Computed values

| compound | symmetry | functional | result |
|---|---|---|---|
| orthorhombic Gd5Y3O12 | I2_12_12_1, orthorhombic | r2SCAN | free path beyond which half of the heat is carried at 300 K by the Boltzmann equation in r2SCAN 141.9 nm; share of the heat-carrying phonons' scattering that is by four-phonon collisions at 300 K by the Boltzmann equation in r2SCAN 2.1 %; rise in the lattice thermal conductivity in r2SCAN at 300 K with one isotope of each element 0.57 % |
| tetragonal Ba8Bi4O3 | I4/mmm, tetragonal | r2SCAN+rVV10 | magnetic moment 0.00 μB per atom |